Within r²SCAN+SOC, Sn4Au4YLa3 (C2/m, no. 12) is found to have a DOS within ~0.4 eV of E_F of 0.414 states/eV per atom.

Al4Ni2CoIr (Pmm2, no. 25) was studied in LDA, where its DOS within ~0.4 eV of E_F equals 0.471 states/eV per atom.

Within WC, LiNbIrAl (P4222) is found to have a DOS within ~0.4 eV of E_F of 0.519 states/eV per atom.

Co3Si (Pm-3m, no. 221) (NM calculation) was studied in r²SCAN, where its DOS within ~0.4 eV of E_F equals 1.406 states/eV per atom and its E − E(FM start) equals 102.2 meV per Co atom.

Bi3Ba7S2 (I4/mmm, no. 139) was studied in optB88-vdW, where its DOS within ~0.4 eV of E_F equals 0.417 states/eV per atom.

Within r²SCAN+D3(BJ), Mo3ZrS6Te2 (P3m1, no. 156) is found to have a DOS within ~0.4 eV of E_F of 0.204 states/eV per atom.

RuTiBaO6 (P-31m, no. 162) was studied in r²SCAN, where its DOS within ~0.4 eV of E_F equals 0.770 states/eV per atom.

Mn3Si4 (I4/mmm) (spins alternating (100) planes) was studied in PBEsol, where its DOS within ~0.4 eV of E_F equals 0.625 states/eV per atom and its energy difference ΔE with respect to the ferromagnetically initialised state equals 0.65 meV per Mn atom.

Within HSE06+D3(BJ), TaW3Se8 (P-6m2) (-2% uniaxial strain along [11-20]) is found to have a DOS within ~0.4 eV of E_F of 0.151 states/eV per atom.

Ta5VCo10 (Immm) (+1.5% biaxial strain in the (001) plane) was studied in HSE06, where its DOS within ~0.4 eV of E_F equals 0.344 states/eV per atom, its spin polarisation of the electronic states near the Fermi level equals 28.84 % and its largest on-site spin moment equals 1.467 Bohr magnetons.

Within r²SCAN+rVV10, Ni2TiZr2Si3 (Cmc21, no. 36) is found to have a DOS within ~0.4 eV of E_F of 0.542 states/eV per atom.

Within PBEsol, AlPtV (P63/mmc, no. 194) (ferromagnetic order) is found to have a DOS within ~0.4 eV of E_F of 1.067 states/eV per atom and a spin polarisation of the electronic states near the Fermi level of 5.12 %.